Calculated properties

## L12 TaCo₃ (#221), point defect Hf_Co, substitution level 1/24
r2SCAN+rVV10 results
density of states within about 0.4 eV of the Fermi energy: 0.784 states/eV per atom

## Co11IrPd12 (P3m1)
PBEsol results
density of states within about 0.4 eV of the Fermi energy: 1.080 states/eV per atom
DOS spin polarization near E_F: -51.06 %
largest atomic spin magnetic moment: 1.997 μ_B

## La8Bi3Te4Se (R-3m), neutral La vacancy (next to 3 Bi and 3 Te), 32-atom cell
OFR2 results
density of states within about 0.4 eV of the Fermi energy: 0.504 states/eV per atom

## HfZr3NbN5 (R3m), neutral Zr vacancy (site 3 of 3), 30-atom cell
r2SCAN results
density of states within about 0.4 eV of the Fermi energy: 0.313 states/eV per atom

## NpCuPO (P4/nmm)
PBEsol+SOC results
density of states within about 0.4 eV of the Fermi energy: 1.148 states/eV per atom
largest atomic spin magnetic moment: 2.795 μ_B
highest atom-resolved orbital moment m_L in absolute value: 2.324 μ_B

## Hf3Zr5N8 (P3m1)
LDA results
density of states within about 0.4 eV of the Fermi energy: 0.268 states/eV per atom

## F6 Tl2 V1 (#225), neutral point defect Tl_V, 36-atom simulation cell
optB88-vdW results
density of states within about 0.4 eV of the Fermi energy: 0.332 states/eV per atom
DOS spin polarization near E_F: 94.96 %
total spin magnetic moment of the cell: 1.995 μ_B
largest atomic spin magnetic moment: 0.624 μ_B

## Fe1 Si2 Zr2 (#12)
LDA results
density of states within about 0.4 eV of the Fermi energy: 0.648 states/eV per atom

## Cr1 Fe8 Ge3 (#2), mid pair
PBEsol results
density of states within about 0.4 eV of the Fermi energy: 0.948 states/eV per atom
DOS spin polarization near E_F: -13.02 %
total spin magnetic moment of the cell: 32.21 μ_B
largest atomic spin magnetic moment: 2.117 μ_B

## TaTi7Si7Ge (Pm), neutral Si vacancy (site 3 of 7), 32-atom cell
MVS results
density of states within about 0.4 eV of the Fermi energy: 0.602 states/eV per atom

## Bi1 La2 O2 (#69)
PBEsol results
density of states within about 0.4 eV of the Fermi energy: 0.161 states/eV per atom

## Co2 Zn1 Zr1 (#225), point defect Ni_Co, substitution level 1/16
r2SCAN results
density of states within about 0.4 eV of the Fermi energy: 0.484 states/eV per atom